At the r²SCAN level, Ca2RhZn6 in P-3m1, no. 164 shows a bulk resistivity times mean free path along the axis where the product is largest of 15.6 ×10⁻¹⁶ Ω m².
At the r²SCAN level, Chevrel-phase NdMo6Se8 shows an ε′(633 nm) of 18 and an imaginary dielectric function ε2(633 nm) of 11.
At the r²SCAN level, Sc6RhGa5 in Cmmm, no. 65 shows a bare Drude plasma energy of 2.57 eV, a minimum Drude plasma frequency over polarization directions of 2.31 eV, an energy of the lowest-lying plasmon of 14.13 eV, an absorptance averaged over the solar spectrum in the opaque limit of 43 %, a visible light transmittance of a 10 nm film of 23 % and a hyperbolic bandwidth of 0.00 eV.
At the r2SCAN+rVV10 level, K2LiVSe4 in Fddd, no. 70 shows a Vzz(K) of 0.79 ×10²¹ V/m², an asymmetry parameter of the electric field gradient at K of 0.42, a size of the K NMR quadrupolar coupling CQ of 1.15 MHz, a maximum potassium nuclear quadrupole resonance (NQR) frequency of 0.592 MHz, a Vzz(Li) of -0.052 ×10²¹ V/m² and an asymmetry parameter of the electric field gradient at Li of 0.43.
At the r²SCAN level, Sr2CuAg3Sn4 in P-4m2, no. 115 shows a volume per atom of 24.8 Å3/atom.
At the r²SCAN level, Tm2Ni2Sn in P4/mbm, no. 127 shows a number of electrons in occupied 5d states per Tm atom of 2.3, an EF-referenced center of mass of the occupied Tm 5d partial DOS of -2.47 eV, a number of electrons in occupied 3d states per Ni atom of 8.9, an EF-referenced center of mass of the occupied Ni 3d partial DOS of -1.82 eV, a number of electrons in occupied 5s states per Sn atom of 1.3 and an EF-referenced center of mass of the occupied Sn 5s partial DOS of -7.95 eV.
At the HSE06 level, Tl3U2PuTe6 in C2/m, no. 12 shows a theoretical Eg (direct) of 1.15 eV.
According to r²SCAN, VCo8 in I4/mmm, no. 139 has a magnetic moment of 1.30 μB per atom.
At the r2SCAN shifted to the HSE06 gap level, Ba2LaF7 in P2_1/c, no. 14 shows an energy at which direct absorption first reaches 1 per micrometre of 8.92 eV, a theoretical absorption edge offset above Eg of 0.12 eV, an energy at which direct absorption first reaches 10 per micrometre of 9.19 eV, a linear absorption coefficient (direct transitions, 589 nm) of 0.00 per μm and a limiting efficiency of a 0.5-micrometre-thick solar cell based on the direct absorption spectrum of 0.0 %.
At the r2SCAN+rVV10 level, BiSbAs in Cm shows an absorptance averaged over the solar spectrum in the opaque limit of 33 %, a visible light transmittance of a 10 nm film of 9 %, a hyperbolic bandwidth of 0.00 eV and an average interband ε₂ between 800 and 2500 nm of 53.
At the r²SCAN level, CuNpO4 in P2_1/c, no. 14 shows an electron density-of-states effective mass of 2.7 m_e, an electron effective density of states (Nc) at 300 K of 1.1e+20 cm⁻³, an energy offset of the next same-spin conduction band of 0.38 eV, a mh of 3.3 m_e, a DOS effective mass m*_DOS (holes) of 3.6 m_e and an effective density of states for holes at T = 300 K of 1.7e+20 cm⁻³.
At the r2SCAN + spin-orbit coupling level, Na10SrSi12 in I-43m, no. 217 shows a bandgap (r2SCAN, SOC included) of 1.16 eV.